reaction HCOOH* → COOH* + H* on Ru(10-15) precovered with 2.2 TMM per nm², 1.35 nm² cell, tmm: trimethylenemethane; harmonic transition-state theory on r2SCAN+rVV10//rev-vdW-DF2 (remark: the same calculation in rev-vdW-DF2 missed its lab check on clean surfaces' barriers; the layer rearranges into a lower form than its reference; an adsorbed state may be short-lived; the layer has a lower arrangement that the search missed; the barrier may be too high, as the path starts above the reactants' lowest state; counts from the reactant's rearranged layer; the top may be too high, as its layer is in a higher form than the reactant's; the search may have missed a lower arrangement of the layer); log10 of the forward rate constant in s⁻¹ at 200 °C: 7.5; log10 of the forward rate constant in s⁻¹ at 300 °C: 8.5; log10 of the forward rate constant in s⁻¹ at 400 °C: 9.2